First-principles data

Formula & Symmetry & System & Theory & Remark & CBM depth below vacuum [eV] \\
\hline
K2MnHgCl6 & P-1, no. 2 & (110) surface, 14.4 Å film & HSE06 & not the ground state & 3.69 \\
In4AlP2As3 & Cm, no. 8 & (010) surface, 4.2 Å film & PBEsol & - & 3.68 \\
GaAlBAs3 & Imm2, no. 44 & (100) surface, 3.8 Å film & vdW-DF3-opt2 & - & 3.88 \\
CrPd2O6 & - & two-dimensional crystal & HSEsol & - & 7.63 \\
Cu2CrSe4 & I-42m & sheet, 3 layers & r²SCAN+rVV10 & - & 4.90 \\
Mo2SeS3 & Pm & sheet, 2 layers & r²SCAN+rVV10 & doubtful & 4.67 \\
Tl2ZrBr6 & C2/m, no. 12 & (110) surface, 11.9 Å film & PBEsol & doubtful: the cells may differ in a second way, such as a distortion that only some of them made, so their differences needn't come from the stated change & 4.08 \\
K2CuVS4 & Fddd & (100) surface, 6.7 Å film & HSEsol & doubtful & 3.86 \\
Li2CN2 & I4/mmm, no. 139 & (100) surface, 5.5 Å film & r2SCAN & - & 1.14 \\
Sb2OS2 & Cmc21 & (110) surface, 7.4 Å film & PBEsol & - & 3.75 \\
NaN3 & R-3m & (10-10) surface, 8.4 Å film & HSE12s & - & 2.08 \\
W2Mo3S4Se6 & Cm, no. 8 & two-dimensional crystal, 2 layers & HSE12s & doubtful & 3.97 \\
B2NP & P-4m2, no. 115 & (100) surface, 7.2 Å film & PBEsol+D3(BJ) & - & 4.71 \\
SrYAuSe3 & P21/m & (010) surface, 4.1 Å film & HSE12 & - & 3.23 \\
BaYCuSe3 & P2_1/m, no. 11 & (010) surface, 8.2 Å film & MS-PBEl & - & 2.66 \\
LiPF6 & Fm-3m & (110) surface, 12.9 Å film & HSE06 & - & 1.49 \\
ScNbO4 & C2/m, no. 12 & (110) surface, 3.7 Å film & HISS+SOC & - & 2.25 \\
TiSnS4 & P2_1/c, no. 14 & (010) surface, 9.2 Å film & PBEsol & - & 4.99 \\
Sn3S4Se2 & - & two-dimensional crystal & r2SCAN & - & 5.18 \\
Y2NBi & P4/nmm, no. 129 & (100) surface, 9.0 Å film & PBEsol & - & 3.03 \\
CsLiCdTe2 & I-4m2, no. 119 & (100) surface, 11.5 Å film & mBEEF & - & 2.97 \\
RbMoPO5Cl & P4/nmm & (100) surface, 12.9 Å film & LDA & - & 4.70 \\
Sr2HfTe4 & Pbam, no. 55 & (010) surface, 6.6 Å film & HSE06 & - & 3.50 \\
MgCdZnTe3 & - & (010) film, about 9 Å thick (on the ordered crystal's own axes), with S for the outermost Te & r2SCAN & - & 3.87 \\